Computed values

Formula, System, Theory, Remark, Result
otherwise H-covered Si(001)-2×1, "reaction PH2C(CH3)3(g) → PHC(CH3)3* + H* (dissociative adsorption) at neighbouring atoms of two dimers in one row (bare Si and bare Si), 2.36 nm² cell", transition-state theory on ωB97M-V//r2SCAN+rVV10, r2SCAN+rVV10 missed its lab check on barriers, log10 of the rate constant in s⁻¹ from the adsorbed state at 400 °C 10.0; log10 of the rate constant in s⁻¹ from the adsorbed state at 600 °C 10.7; log10 of the rate constant in s⁻¹ from the adsorbed state at 800 °C 11.1; log10 of the rate constant in s⁻¹ from the adsorbed state at 1000 °C 11.4
amorphous SiO2 with 4.1 OH groups per square nanometer, "reaction O-H* + (O)2Si(OEt)2* → (O)3Si(OEt)* + EtOH (later ligand exchange; following O-H* + Si(OEt)4 → O-Si(OEt)3* + EtOH and then O-H* + O-Si(OEt)3* → (O)2Si(OEt)2* + EtOH; the grafted Si is bonded to two O of the surface), in-plane supercell area 1.45 nm²", transition-state theory on rev-vdW-DF2//r2SCAN+rVV10, r2SCAN+rVV10 missed its lab check on barriers; may be largely strain; one patch of a glass that a learned potential made, log10 k (k in s⁻¹) at 100 °C -10.3; log10 k (k in s⁻¹) at 200 °C -5.5; log10 k (k in s⁻¹) at 300 °C -2.3; log10 k (k in s⁻¹) at 400 °C -0.1
otherwise H-terminated Si(110), "reaction I* + H* → HI(g) (recombinative desorption) at two bonded surface atoms (Ge-I and Ge-H), in-plane supercell area 1.25 nm²", transition-state theory on HSE06-D3(BJ)//r2SCAN+rVV10 with a CCSD(T) cluster correction, r2SCAN+rVV10 missed its lab check on barriers; the products lie above the transition state, log10 k (k in s⁻¹) at 400 °C -2.3; log10 k (k in s⁻¹) at 600 °C 1.3; log10 k (k in s⁻¹) at 800 °C 3.6; log10 k (k in s⁻¹) at 1000 °C 5.2